First-principles data

face-centered cubic Rh(110)/cubic SiGe(110) stack by r²SCAN+rVV10 -> shortest distance across 2.28 Å, interface dipole -0.375 eV
cubic SrF₂(110)/cubic KMnF₃(110) stack by r²SCAN+rVV10 -> work of separation 0.607 J/m², shortest distance across 2.39 Å, interface dipole -0.740 eV